Crystal, Symmetry, Theory, Interband ε2 (3 eV), Interband ε2 (5 eV)
PdAu2Bi2, C2/m, r2SCAN, 14, 6.1